one-shot HSE06 on r2SCAN+rVV10 orbitals and geometries predicts that a free-standing (110) slab of monoclinic (P21/c) ZrO<sub>2</sub> with 8 cation layers (with 3 HF taken up on each face per 39 Å² cell) (remark: not checked against measurements; sensitive to the arrangement of H) has a shift in bulk-based ionization potential from the bare-slab value (averaged over both surfaces) of 1.93 eV.
one-shot HSE06 on r2SCAN+rVV10 orbitals and geometries gives a free-standing (100) slab of monoclinic (P21/c) HfO<sub>2</sub> with 6 cation layers (with 1 × (O replaced by NH) on each face per 27 Å² cell) (remark: not checked against measurements; sensitive to the arrangement of H) a shift in bulk-based ionization potential from the bare-slab value (averaged over both surfaces) of -1.58 eV.
one-shot HSE06 on r2SCAN+rVV10 orbitals and geometries predicts that an unsupported 6-cation-layer (111) slab cleaved from ferroelectric o-Hf<sub>0.5</sub>Zr<sub>0.5</sub>O<sub>2</sub> (Pca21) (polar axis c, Hf and Zr in alternate planes, 1×2 cell, with 2 × (OH⁻ added on the positive face and H⁺ added on the negative face) per 91 Å² cell) (remark: not checked against measurements; sensitive to the arrangement of H) has a shift in bulk-based ionization potential from the bare-slab value (averaged over both surfaces) of -0.60 eV.